Simulation summary

Compound  Symmetry  System  Functional  Remark  Result
SSeTi  P3m1  at the lattice parameters of HfSSe  PBE+D3(BJ)  -  shear modulus (Hill average) 16.98 GPa; Young's modulus (Hill average) 36.60 GPa; elastic constant C11 78.90 GPa; elastic constant C12 8.57 GPa; elastic constant C13 -1.84 GPa; elastic constant C33 12.22 GPa
wurtzite GaN  P63mc  +1.2% uniaxial strain along [1-100]  GFN1-xTB (tight binding)  -  energy relative to the unstrained cell 0.846 meV/atom; uniaxial stress, positive in tension 1.744 GPa
I2NbSe  -  atomically thin sheet  r2SCAN  -  electron affinity 4.57 eV
SnSi3C4  P-43m  -  mBJ+SOC  -  hole mass (harmonic mean over directions) 0.673 m_e
ordered GeS0.5Se0.5  -  atomically thin sheet, in-plane εxx = εyy = +1%  PBE  doubtful: it relaxed to a cell whose proportions differ from the given one's by over 8%  energy relative to the unstrained cell 1.229 meV/atom; mean in-plane stress, positive in tension 0.449 N/m
AlAs5Ga5P  P3m1  uniaxially strained by +1.5% along [1-100], zero transverse strain  PBE  -  hole mass (harmonic mean over directions) 0.084 m_e; energy relative to the unstrained cell 1.825 meV/atom; uniaxial stress, positive in tension 1.818 GPa
Br3Cl3Ge2K2  P-4m2  -  PBEsol  -  computed band gap 0.29 eV
Fe2Co2Pd3  I4mm  -  PET-OMat-S (machine-learned potential)  -  volume 13.2 Å³ per atom